Simulation summary

* AlBNAs in R3m: RPBE lowest zone-center optical phonon frequency (negative if imaginary) 156.8 cm⁻¹
* Pt<sub>2</sub>ZnAg in P4/mmm, -1% (001) biaxial strain: DFT (PBE) lowest zone-center optical phonon frequency (negative if imaginary) 99.56 cm⁻¹
* SnSiO<sub>4</sub> in I-4m2: DFT (PBEsol) lowest zone-center optical phonon frequency (negative if imaginary) 141.0 cm⁻¹
* NaCl-type cesium iodide, +1.5% (001) biaxial strain: MACE-MPA-0 (machine-learned potential) lowest zone-center optical phonon frequency (negative if imaginary) 56.89 cm⁻¹
* C (carbon), 2D form, ε<sub>xx</sub> = +3%, other strain components zero, x ∥ shortest lattice vector: LCBOP (force field) lowest zone-center optical phonon frequency (negative if imaginary) 828.6 cm⁻¹
* Ca<sub>2</sub>Sc<sub>2</sub>CAs<sub>2</sub> in P-6m2, +2.4% [0001] uniaxial strain: DFT (PBEsol) lowest zone-center optical phonon frequency (negative if imaginary) 75.72 cm⁻¹
* Be in P63/mmc, -0.8% biaxial strain in the (0001) plane: PET-MAD-S 1.6 (machine-learned potential) lowest zone-center optical phonon frequency (negative if imaginary) 466.1 cm⁻¹
* HfSe<sub>2</sub> (hafnium diselenide), 2D form, biaxial strain ε<sub>∥</sub> = +1.6%: DFT (PBE) lowest zone-center optical phonon frequency (negative if imaginary) 86.24 cm⁻¹
* HfZr<sub>3</sub>O<sub>8</sub> in Pmm2, +1.6% (100) biaxial strain: DFT (PBE) lowest zone-center optical phonon frequency (negative if imaginary) -62.87 cm⁻¹
* orthorhombic dicalcium silicide in Pnma, +5.4% shear deformation between [100] and [010]: PET-OMAD-S (machine-learned potential) lowest zone-center optical phonon frequency (negative if imaginary) 93.57 cm⁻¹
* TiSi<sub>4</sub>C<sub>5</sub> in R3m: GFN1-xTB (tight binding) lowest zone-center optical phonon frequency (negative if imaginary) 97.86 cm⁻¹
* t-zirconia: RPBE lowest zone-center optical phonon frequency (negative if imaginary) 25.72 cm⁻¹